Simulation summary

Rb3Ba7Ni5Ir5O30 (P3m1)
functional: r²SCAN
mass density: 7.26 g/cm^3
signed distance to the hull of all other phases (positive above): 23 meV/atom
cohesive energy Ec: 4.90 eV/atom
Fermi-level density of states: 0.19 per eV per atom

Fe₅Mn₄ (I4/mmm, no. 139)
functional: r²SCAN
magnetic moment: 1.4 μB/atom

Mn₅Sc₂ (P1̄, no. 2)
functional: r²SCAN
formation enthalpy: -0.1 eV/atom

GeW₂O₆ (P2₁/m, no. 11)
functional: r²SCAN+rVV10
mass density: 6.92 g/cm^3
signed distance to the hull of all other phases (positive above): 55 meV/atom
cohesive energy Ec: 6.26 eV/atom
Fermi-level density of states: 0.09 per eV per atom

La₂GeS (R3̄m, no. 166)
functional: r²SCAN+rVV10
magnetic moment: 0.0 μB/atom

TaFeAcSrO₆ (P1̄, no. 2)
functional: r²SCAN+U
largest site-resolved magnetic moment: 3.46 Bohr magnetons
saturation magnetisation μ_0M_s: 0.00 T
energy advantage of parallel spin alignment over the best alternative arrangement: -5.3 meV per magnetic atom

Mn(O2)(SO4)·7H2O (P-1)
functional: r²SCAN+U+rVV10
magnetic moment: 0.0 μB/atom

CuMoF5 (P-1)
functional: r²SCAN+U
K0: 39 GPa

AGS (AgGaS₂) (P2/m, no. 10)
functional: r²SCAN
formation enthalpy: -0.5 eV/atom
experiment: AgGaS2 (I-42d): formation enthalpy -302.8 kJ/mol (298 K, EMF)

FeBaTe₃ (Pca2₁, no. 29)
functional: r²SCAN
formation enthalpy: -0.8 eV/atom

Cr₂La₂B₃ (P3̄m1, no. 164)
functional: r²SCAN
formation enthalpy: 0.0 eV/atom

Bi₄Pd₃Mg₃ (R3m, no. 160), ISPIN = 1
functional: r²SCAN+rVV10
cell volume per atom: 24 Å^3/atom

AlCoMn₂C (P4/mmm, no. 123)
functional: r²SCAN
K0: 138 GPa

Pt₃P₄ (P1̄, no. 2)
functional: r²SCAN+rVV10
cell volume per atom: 16 Å^3/atom

ordered FrSr₀.₇₅Ca₀.₂₅Bi (Pm, no. 6)
functional: r²SCAN+rVV10
signed distance to the hull of all other phases (positive above): 32 meV/atom

Ba3Ir2O9 (R-3m), (10-17) surface
functional: r²SCAN
surface energy σ: 0.7 J/m²